## NZr6 in P-31m
r²SCAN results
highest phonon frequency: 485 cm-1
mean phonon frequency: 195 cm-1
Debye temperature of the mean phonon frequency: 373 K
widest phonon gap: 199 cm-1
zero point energy: 36.2 meV/atom
isochoric specific heat at 298 K: 0.284 J/(g K)

## Bi3CuS5 in C2/m, mobile electrons
HSE06 + spin-orbit coupling results
Seebeck coefficient at 300 K (doping 1e+18 per cm³): -457 μV/K
Seebeck coefficient at 300 K (doping 1e+19 per cm³): -259 μV/K
Seebeck coefficient at 300 K (doping 1e+20 per cm³): -73 μV/K
Seebeck coefficient at 300 K (doping 1e+21 per cm³): -16 μV/K